We ran LAK on r²SCAN geometries on a Zn atom (with a share of the trapped electrons; neighbours O at 1.97, 2.01 and 2.14 Å; nearest metal Ga at 2.49 Å; 1.62 Å from the defect) at an O vacancy holding one H (charge -1; as H on metal; the missing O was bonded to 2 Ga and 1 Zn; nearest metals Ga at 1.6 Å, Zn at 1.6 Å, Ga at 1.9 Å, Zn at 3.6 Å and Ga at 3.8 Å) in amorphous InGaZnO$_{4}$ (remark: such values missed their lab check; a learned potential made the glass; metals trap two of the electrons, and in HSE06 such forms are almost never as stable as charge +1; includes a lasting rearrangement of the glass) and found that its C_Q(⁶⁷Zn) is 25.8 MHz and its η (EFG) is 0.64.